Simulation summary

Crystal; Symmetry; Method; Remark; Enthalpy of formation [eV per atom]
tetragonal Ta-W-Mo compound TaW4Mo4; No. 139; r²SCAN; -; -0.07
tetragonal Ti-Zn-Al compound Ti5Zn4Al; No. 123; HSE06; doubtful: it includes the strain energy of another functional's geometry; -0.29
orthorhombic InGaSbBi; No. 24; MACE-MPA-0 (machine-learned potential); -; -0.05
tetragonal Ca-Pt-Au-Al compound CaPtAuAl2; No. 129; PET-OMAD-S (machine-learned potential); -; -0.82
vacancy-ordered double perovskite rubidium hexachlorozirconate; -; r²SCAN; -; -2.29
Al3B2P5; Imm2; r²SCAN+D3(BJ); doubtful: it includes the strain energy of another functional's geometry; -0.44
orthorhombic Ti-Zn-Ga compound Ti3Zn2Ga; No. 65; LDA; doubtful: it includes the strain energy of another functional's geometry; -0.35
Sc2SeSTe; Cm; RPA@r²SCAN; -; -1.76
trigonal sodium lithium copper fluoride (NaLiCuF6); No. 149; SevenNet-0 (machine-learned potential); -; -1.91
monoclinic indium gallium sulfide (InGa2S4); No. 6; LDA; doubtful: it includes the strain energy of another functional's geometry; -0.68
tetragonal Sr-Y-In compound SrY4In5; No. 123; MACE-MPA-0 (machine-learned potential); -; -0.49
orthorhombic scandium iridium ruthenium arsenide (Sc2IrRu3As4); No. 21; PBEsol; -; -0.53
orthorhombic magnesium heptaboride (MgB7); No. 74; PBEsol; -; -0.14
tetragonal Sr4Ag4Te3SBr4; No. 107; PBEsol; -; -1.25
tetragonal calcium gallium tin germanide (Ca4Ga8Sn3Ge); No. 139; PBEsol; -; -0.36
rhombohedral LaYSbBi; No. 160; SevenNet-l3i5 (machine-learned potential); -; -1.10
HfTi2N; Cmmm; WC; doubtful: it includes the strain energy of another functional's geometry; -1.12
Cs3AuGe4; Pmmn; SevenNet-0 (machine-learned potential); -; -0.32
cubic cobalt silver selenide (Co4AgSe8); No. 216; r²SCAN; -; -0.27
Ba4SrAu5; P4/mmm; r²SCAN+rVV10; doubtful: it includes the strain energy of another functional's geometry; -0.73
K2PdH6; Fm-3m; HSE06; -; -0.28
tetragonal Fe-Al compound Fe2Al; No. 141; PBEsol; -; -0.20
tetragonal FrCsKNbO4; No. 82; r²SCAN; -; -2.34
rhombohedral lanthanum aluminum sulfide (LaAlS3); No. 167; PBEsol; -; -1.61
HfZrN2; P321; PET-OMat-S (machine-learned potential); -; -1.57
tetragonal Ca-Mg-Rh compound CaMg8Rh4; No. 139; HSE06; -; -0.45
tetragonal Ca-Pt-Pd-Ga compound CaPtPdGa2; No. 129; HSE06; doubtful: it includes the strain energy of another functional's geometry; -0.93
monoclinic Pb3Sn3Te5Se; No. 12; PBEsol; -; -0.35
monoclinic Ga8N2AsP3Sb2; No. 5; PET-MAD-S 1.6 (machine-learned potential); -; -0.31
orthorhombic La2YLuO4Te2; No. 38; r²SCAN+rVV10; -; -3.28
Cs2MgI4; I4/mmm; r²SCAN; -; -1.69
tetragonal Ti-Ta-Sn compound Ti2TaSn; No. 123; HSE06; doubtful: it includes the strain energy of another functional's geometry; -0.28